With r²SCAN+U, we obtain for monoclinic chromium orthoniobate [#13] a formation energy of -2.76 eV/atom.

Calculations on La2Co [P-1] with r2SCAN yield a formation energy of 0.00 eV/atom.

With r2SCAN, we obtain for monoclinic Cr2AlTlO8 [#12] a formation energy of -2.05 eV/atom.

Calculations on orthorhombic AgSr2GeSi2 [#69] with r2SCAN yield a formation energy of -0.55 eV/atom.

Calculations on Te [P63mc] with r²SCAN+rVV10 yield a formation energy of 0.08 eV/atom. Measurements on Te (amorphous) find a formation enthalpy of 2.7 kcal/mol (298 K, relative to crystalline Te).

Calculations on hexagonal AlTi4MgN2 [#187] with r2SCAN yield a formation energy of -1.15 eV/atom.

Calculations on tetragonal CoYAs2 [#129] with r2SCAN yield a formation energy of -0.88 eV/atom.

With r2SCAN, we obtain for orthorhombic In5La2Ge [#55] a formation energy of -0.56 eV/atom.